Simulation summary

When MgCaLi₂Cl₆ (C2/c, #15) is calculated with r2SCAN, the electronic dielectric constant is 2.60, the min. optical phonon freq. (Γ point) is 55 1/cm and the frequency of the highest optical mode at the Γ point (LO–TO splitting included) is 428 1/cm.
We ran r2SCAN on ordered NaAgBr₁.₅Cl₀.₅ (P4/mmm, #123) and found that its electronic dielectric constant is 3.81, its frequency of the lowest-lying optical mode is 27 1/cm, its frequency of the highest optical mode at the Γ point (LO–TO splitting included) is 209 1/cm and its in-phase vibration frequency of Ag and its periodic replicas is 56 1/cm.
When Hf₂LiCsS₅ (Cm, #8) is calculated with r2SCAN, the electronic dielectric constant is 4.80.
When BaB₂O₄H₂ (C2/m, #12) is calculated with r2SCAN, the electronic dielectric constant is 2.71, the min. optical phonon freq. (Γ point) is -118 1/cm and the frequency of the highest optical mode at the Γ point (LO–TO splitting included) is 2972 1/cm.
We ran r2SCAN on sodium aluminum molybdate (P-3m1, #164) and found that its electronic dielectric constant is 3.14, its min. optical phonon freq. (Γ point) is 54 1/cm, its frequency of the highest optical mode at the Γ point (LO–TO splitting included) is 1012 1/cm and its mean polar phonon frequency is 155 1/cm.
When AlBr₂O₆Cl (P1, #1) is calculated with r2SCAN, the electronic dielectric constant is 2.77, the min. optical phonon freq. (Γ point) is 70 1/cm and the frequency of the highest optical mode at the Γ point (LO–TO splitting included) is 862 1/cm.
We ran r2SCAN on CsGe3NbO9 (R32) and found that its electronic dielectric constant is 2.82, its min. optical phonon freq. (Γ point) is -55 1/cm and its frequency of the highest optical mode at the Γ point (LO–TO splitting included) is 958 1/cm.
When monazite-type bismuth phosphate (P2₁/c, #14) is calculated with r2SCAN, the electronic dielectric constant is 4.17, the min. optical phonon freq. (Γ point) is 52 1/cm and the frequency of the highest optical mode at the Γ point (LO–TO splitting included) is 1155 1/cm.
We ran r2SCAN on CdHSI (Pmn2₁, #31) and found that its electronic dielectric constant is 4.97, its min. optical phonon freq. (Γ point) is 43 1/cm, its frequency of the highest optical mode at the Γ point (LO–TO splitting included) is 2590 1/cm and its mean polar phonon frequency is 61 1/cm.
When Ge₃SeS₂ (Cmc2₁, #36) is calculated with r2SCAN, the electronic dielectric constant is 9.10, the min. optical phonon freq. (Γ point) is 55 1/cm and the frequency of the highest optical mode at the Γ point (LO–TO splitting included) is 330 1/cm.
We ran r2SCAN on thallium bismuth sulfide (R-3m, #166) and found that its electronic dielectric constant is 12.45, its min. optical phonon freq. (Γ point) is 39 1/cm, its frequency of the highest optical mode at the Γ point (LO–TO splitting included) is 243 1/cm and its mean polar phonon frequency is 66 1/cm.
When HgTe₂O₅ (P2₁/c, #14) is calculated with r2SCAN, the electronic dielectric constant is 4.48.
We ran r2SCAN on ordered Sr₀.₅Ca₀.₅ZrO₃ (Pmc2₁, #26) and found that its electronic dielectric constant is 4.26, its min. optical phonon freq. (Γ point) is 103 1/cm, its frequency of the highest optical mode at the Γ point (LO–TO splitting included) is 778 1/cm and its mean polar phonon frequency is 159 1/cm.
We ran r2SCAN on Zn2SiO4 (R-3) and found that its electronic dielectric constant is 2.97.
When AlAsO3 (Pnma) is calculated with r2SCAN, the electronic dielectric constant is 4.62, the min. optical phonon freq. (Γ point) is 126 1/cm, the frequency of the highest optical mode at the Γ point (LO–TO splitting included) is 808 1/cm and the mean polar phonon frequency is 216 1/cm.
We ran r2SCAN on tetragonal WO3 (P4/ncc) and found that its electronic dielectric constant is 5.90, its frequency of the lowest-lying optical mode is -128 1/cm, its frequency of the highest optical mode at the Γ point (LO–TO splitting included) is 1077 1/cm, its largest principal refractive index is 2.59 and its maximum principal-axis Born charge Z* for W is 10.86 e. Measurements on WO3 (P21/c) find an electronic permittivity of 5 (300 K).
We ran r2SCAN on Ti₃Bi₂Ca₃O₁₂ (Ia-3d, #230) and found that its electronic dielectric constant is 4.53, its min. optical phonon freq. (Γ point) is 35 1/cm and its frequency of the highest optical mode at the Γ point (LO–TO splitting included) is 797 1/cm.
We ran HSE06 on Bi(CO₃)(OH) (P2₁2₁2₁, #19) and found that its electronic dielectric constant is 3.49, its min. optical phonon freq. (Γ point) is 20 1/cm and its frequency of the highest optical mode at the Γ point (LO–TO splitting included) is 3697 1/cm.
We ran r2SCAN on tantalum borate (I4₁/amd, #141) and found that its electronic dielectric constant is 4.78, its min. optical phonon freq. (Γ point) is 162 1/cm and its frequency of the highest optical mode at the Γ point (LO–TO splitting included) is 1164 1/cm.
We ran r2SCAN on BiNaP₂Se₆ (P2₁, #4) and found that its electronic dielectric constant is 7.83, its min. optical phonon freq. (Γ point) is 29 1/cm and its frequency of the highest optical mode at the Γ point (LO–TO splitting included) is 518 1/cm.
We ran r2SCAN on barium antimonate (P-31m, #162) and found that its electronic dielectric constant is 3.24, its min. optical phonon freq. (Γ point) is 92 1/cm and its frequency of the highest optical mode at the Γ point (LO–TO splitting included) is 681 1/cm.
We ran r2SCAN on Mg₅Na₄Se₅Cl₄ (Pmn2₁, #31) and found that its electronic dielectric constant is 3.23, its min. optical phonon freq. (Γ point) is 7 1/cm and its frequency of the highest optical mode at the Γ point (LO–TO splitting included) is 351 1/cm.
When AgCsO (I4/mmm, #139) is calculated with r2SCAN, the electronic dielectric constant is 3.67, the frequency of the lowest-lying optical mode is 35 1/cm, the frequency of the highest optical mode at the Γ point (LO–TO splitting included) is 535 1/cm and the in-phase vibration frequency of Ag and its periodic replicas is 158 1/cm.
We ran r2SCAN on Ga₂SrSb₂O₇ (R32, #155) and found that its electronic dielectric constant is 3.44, its min. optical phonon freq. (Γ point) is 36 1/cm and its frequency of the highest optical mode at the Γ point (LO–TO splitting included) is 909 1/cm.
We ran r2SCAN on thallium(I) oxide (R-3m, #166) and found that its electronic dielectric constant is 11.85.
When TlKO (C2/m, #12) is calculated with r2SCAN, the electronic dielectric constant is 4.70.
We ran r2SCAN on Y₄O₅Cl₂ (R-3m, #166) and found that its electronic dielectric constant is 3.65.
We ran r2SCAN on SrBrO₄Cl (Cm, #8) and found that its electronic dielectric constant is 3.15, its min. optical phonon freq. (Γ point) is 86 1/cm and its frequency of the highest optical mode at the Γ point (LO–TO splitting included) is 855 1/cm.
We ran r2SCAN on TaOCl₃ (Immm, #71) and found that its electronic dielectric constant is 3.71.
We ran r2SCAN on GaMgCl₃ (R3c, #161) and found that its electronic dielectric constant is 3.66.
We ran r2SCAN on lead uranate (R-3m, #166) and found that its electronic dielectric constant is 7.15.
We ran r2SCAN on LaRa₂I₂Br₅ (P2₁/m, #11) and found that its electronic dielectric constant is 3.86.